First-principles data

CoAl [Pm-3m], free-standing 0.42 nm thick (100) film, 3 atomic layers, both faces Al-terminated, 300 K, current along [010] by r²SCAN on rescaled PBEsol geometries (remark: not checked against measurements) => G_ball/W 5.35 G₀/nm, ballistic electrical conductance divided by cross-section area 0.979 ×10¹⁵ S/m², ballistic G/A as a fraction of the bulk value 2.35, conductivity normalised by its bulk value at the same constant τ 3.72, majority-spin fraction of the ballistic conductance 85 %
Si adatom on the Lu-terminated LuSi(010) surface (CrB structure), bulk-terminated, minimum-surface-energy termination by RPBE (remark: the same calculation in r2SCAN missed its lab check on pure metals' adatoms; this ideal face wouldn't be stable in equilibrium) => energy barrier to migration parallel to [001] 1.12 eV, activation energy for migration across [001] 1.92 eV
clean (001)-oriented slab of monoclinic HfO2, etch step *HfCl + HCl(g) → *HfCl-Cl + H (on 1 O) (HCl splitting its H-Cl bond; once the site has reacted with 1 HCl), 1.06 nm² supercell by RPBE//r²SCAN+rVV10 (remark: not checked against measurements; other bonds change too; the surface is metastable, as it has a lower form) => ΔE of the same dissociation (separated reactants → most stable product found, not necessarily bonded as written) -0.32 eV
Pt [Fm-3m], free-standing 0.42 nm thick (110) film, 3 atomic layers, 300 K, current along [1-10] by RPBE on rescaled PBEsol geometries (remark: not checked against measurements) => ballistic conductance per width G/W at -0.2 eV relative to the Fermi level 9.49 G₀/nm, ballistic conductance per width G/W at -0.1 eV relative to the Fermi level 9.86 G₀/nm, ballistic conductance per width G/W at +0.1 eV relative to the Fermi level 8.95 G₀/nm, ballistic conductance per width G/W at +0.2 eV relative to the Fermi level 8.85 G₀/nm
polar orthorhombic (Pca21) HfO2 with Te on 6.25% of the cation sites, stress-free, one quasi-random Hf30Te2O64 cell, uniform polarization reversal with oxygen crossing the cation planes, through Pbcm by r²SCAN+rVV10 (remark: this method missed its lab check; real films switch at far lower fields) => forward intrinsic coercive field (maximum-slope estimate from the switching path) 19.2 MV/cm, backward intrinsic coercive field (maximum-slope estimate from the switching path) 19.1 MV/cm
cleavage of the Si–H bond in SiH(SiH3)2-H (Si cluster model) by aqueous HF2⁻, 1 further explicit water, etchant at 1 mol/L, associative path by ωB97M-V/SMD//B3LYP-D4 (remark: this method missed its lab check; the change with temperature is unreliable; B3LYP-D4 and ωB97M-V disagree, so the saddle may be misplaced; with so few waters the separated reactants lie too high, so the etchant seems too reactive) => Δ‡G at 80 °C (greatest increase from the reactants or any preceding local minimum) 90.9 kJ mol⁻¹, per-bond log10 TST rate (rate in s⁻¹) for 1 M etchant at T = 80 °C -0.6
polar orthorhombic (space group No. 29) Hf0.5Zr0.5O2 co-substituted with Gd (3.12% of cation sites) and Sc (3.12% of cation sites) plus compensating O-site vacancies (1.56% of O sites), unstressed, one Hf15Zr15GdScO63 SQS, uniform polarization inversion, SA-type oxygen displacement across the cation planes, Pbcm structure on the path by HSE06 on r²SCAN+rVV10 geometries (remark: 4f levels left out) => theoretical bandgap (at the transition state) 4.70 eV
Y,Nb-codoped polar orthorhombic HfO2 (Pca2₁) with 6.25% Y and 6.25% Nb on the cation sites, stress-free, one SQS (Hf28Y2Nb2O64), homogeneous switching, polar layers become spacers and spacers become polar by PBEsol (remark: the same calculation in r2SCAN+rVV10 missed its lab check; another path to the same state is lower; real films switch at far lower fields) => forward intrinsic coercive field (maximum-slope estimate from the switching path) 14.3 MV/cm, backward intrinsic coercive field (maximum-slope estimate from the switching path) 14.4 MV/cm